1. tellurantimony (diantimony tritelluride), chromium interstitial defect, in the growth that favours it most: r2SCAN+rVV10 with HSE06 band edges (remark: further charges may be stable) E_form at the VBM (q = +4) 1.74 eV, E_form at the VBM (q = +3) 1.41 eV, E_form at the VBM (q = +2) 1.21 eV, E_form at the VBM (q = +1) 1.21 eV
2. MgCdSi2P4 (I-4), substitutional indium on the cadmium site, in the growth that favours it most: r2SCAN with HSE06 band edges E_form at the VBM (q = +1) -1.18 eV, E_form at the VBM (q = 0) 0.89 eV